Computed values

## InGa2AlP4 (P3m1), (11-20) surface, 5.9 Å film
HISS results
calculated direct gap E_g,dir: 2.133 eV

## TiVWFeCo8 (Cm)
PET-OMat-S (machine-learned potential) results
E_f: -0.2 eV per atom

## AsPTe3 (C2/m, No. 12)
rVV10 results
theoretical density: 5.703 g/cm^3
mean nearest-neighbour distance: 2.839 Å
a: 19.75 Å
cell parameter along the b axis: 4.094 Å
lattice constant c: 7.094 Å
∠(a, c) of the conventional cell: 97.04 degrees

## IrRh2Co4 (100) (C2/m, No. 12), slab thickness = 4.2 Å
PBEsol+DMFT results
max. long-lived d moment (PM state): 1.383 μB
largest instantaneous d-shell magnetic moment: 1.825 μB
quasiparticle mass enhancement 1/Z: 2.810

## La8GeSe7 (I4/mmm, No. 139), S at the Se position (site 2 of 2), 1 out of 14
HSE06 results
DOS within ~0.4 eV of E_F: 0.421 states/eV per atom

## ZrI2, sheet
HSE06 results
a: 3.736 Å
cell parameter along the b axis: 6.876 Å
z_max − z_min of the atomic positions: 4.376 Å

## Ga8Ge (C2/m, No. 12), Zn at the Ga position (next to 8 Ga and 1 Ge), 1 out of 24
PBEsol results
remark: doubtful
ΔE_sub: 0.2 eV

## W3Ga (Pm-3n)
PBEsol results
DOS within ~0.4 eV of E_F: 0.381 states/eV per atom